Calculated properties

| crystal | space group | method | hole-band spin splitting [meV] | VB spin-splitting coefficient α [eV Å] | conduction-band spin splitting [meV] | SOC-induced spin-splitting parameter α (conduction band) [eV Å] |
|---|---|---|---|---|---|---|
| NaBa₃BiO₆ | R3̄c | r2SCAN+SOC | 0.00 | 0.00 | 0.00 | 0.00 |